[DFT (PBEsol)] BaSrZn2In2 intermetallic in Cm, no. 8: DOS near EF (about ±0.4 eV) = 0.593 states/eV per atom, largest normal-mode wavenumber at the simulation cell's Brillouin-zone center = 149.4 cm^-1, enthalpy of mixing ΔH_mix from the C2/m end members BaZnIn and SrZnIn = 8.099 meV per atom
[DFT-LDA] WPtS2Se2 in C2/m, no. 12: DOS near EF (about ±0.4 eV) = 0.395 states/eV per atom
[DFT (PBEsol)] SnGe6C in Pm, no. 6: DOS near EF (about ±0.4 eV) = 0.169 states/eV per atom, largest normal-mode wavenumber at the simulation cell's Brillouin-zone center = 611.3 cm^-1
[hybrid DFT (HSE06)] Cu2GeTe3 in Cm, no. 8: DOS near EF (about ±0.4 eV) = 0.092 states/eV per atom
[DFT (r2SCAN)] SrHfPt2 in Cmmm: DOS near EF (about ±0.4 eV) = 0.519 states/eV per atom
[DFT (r2SCAN)] Ti2PdAl8 intermetallic in P4/mmm, no. 123: DOS near EF (about ±0.4 eV) = 0.451 states/eV per atom
[r2SCAN+rVV10] scandium niobium tin germanide (Sc2Nb2SnGe) in Imma, no. 74: DOS near EF (about ±0.4 eV) = 0.731 states/eV per atom
[DFT (r2SCAN)] HfNb2Au9 intermetallic in P-3m1, no. 164 (remark: doubtful: two programs disagree under PBEsol): DOS near EF (about ±0.4 eV) = 1.310 states/eV per atom